Calculated properties

Crystal  Space group  Case  Theory  Remark  Result
ordered In₀.₇₅Al₀.₂₅As  P4̄3m  antisite aluminum on the indium sublattice, in the growth environment that most promotes this defect  r2SCAN+rVV10 with HSE06 band edges  -  formation energy with Fermi level in mid gap 0.06 eV
Cu2Al2Se3S  C2  Al vacancy, in the growth that favours it most  r2SCAN with HSE06 band edges  -  formation energy with Fermi level at valence band top (charge -3) 5.23 eV
(001) VTa₂F₁₂ surface  P1̄  top layer F, then F, F and Ta, from the bulk band edges  HSE  -  electron affinity 3.6 eV
Bi₄P₆Se₁₈  P1̄  selenium-site fluorine, Wyckoff 2i, at 0.17 0.78 0.3 in direct coordinates  r2SCAN+rVV10 with HSE06 band edges  further charges may be stable  transition level above valence band (+1/-1) 1.42 eV; transition level below conduction band (+1/-1) 0.63 eV
(011) Au₂NiF₈ surface  P2₁/c  top layer F, then F, Au, F and F  r2SCAN+U  -  calculated gap at face 1.27 eV
Ru0.25Ti0.75  P63/mmc  random alloy  r²SCAN  The cell didn't keep the structure that is given, since the atoms of one kind of site moved 0.43 Å together, its atoms lie 0.42 Å (rms) from their sites and it was strained by 11%, so its values are those of a distorted form  energy of formation -0.3 eV/atom
(010) MgCaSrSbP surface  Cmc2₁  top layer Sr, then P, from the bulk band edges  r2SCAN+rVV10  -  ionization energy 2.5 eV
Si (silicon)  -  complex of carbon in an interstitial position and bismuth at a substitutional site  HSE  at or just beyond a band edge in HSE06  transition level above valence band (+2/+1) 0.01 eV; transition level below conduction band (+2/+1) 1.13 eV
(101) PdMg₄Sr surface  Pmma  top layer half a plane of Mg, then Sr  r²SCAN  -  tensile surface stress averaged over directions 0.5 N/m
InGaZnO₄ (IGZO)  P2/m  complex of an oxygen monovacancy and zinc-site lithium, ordered arrangement of the alloy atoms  r²SCAN  -  transition level above valence band (+1/-1) 1.91 eV
Sn₂PtRuTa₂  I4̄2d  tantalum monovacancy  r2SCAN with HSE06 band edges  -  emission width at 300 K (hole capture at charge -2) 0.18 eV
Zn₄Cu₂Sr₉O₁₄  C2/m  oxygen monovacancy, Wyckoff 4i, at 0.08 0 0.59 in direct coordinates  r2SCAN with HSE06 band edges  -  transition level above valence band (+2/+1) 1.79 eV; transition level below conduction band (+2/+1) 1.84 eV; transition level above valence band (+1/0) 2.07 eV; transition level below conduction band (+1/0) 1.56 eV; transition level above valence band (0/-1) 3.38 eV; transition level below conduction band (0/-1) 0.26 eV